Calculated properties

## delafossite AlCuO2 (space group R-3m)
r2SCAN meta-GGA results
mean linear thermal expansion coefficient at 300 K within the full quasi-harmonic approximation (r2SCAN): 6.6 ppm/K
proportion of the positive part of the thermal expansion coefficient α at 300 K cancelled by phonons with Grüneisen parameter γ < 0, from the r2SCAN functional: 0.00 %
phonon thermal conductivity divided by linear expansion coefficient at 300 K from r2SCAN: 9.77 MW/m
measured: linear thermal expansion coefficient 11 10⁻⁶/K (delafossite, along a)